Calculated properties

PBEsol gives RhCo₂ [C2/m] a d_min(Rh–first shell) of 2.511 angstrom and a maximum first-shell bond length around rhodium of 2.626 angstrom.
LDA predicts that Ru₂RhCo [P2/m] has a d_min(Rh–first shell) of 2.591 angstrom and a maximum first-shell bond length around rhodium of 2.607 angstrom.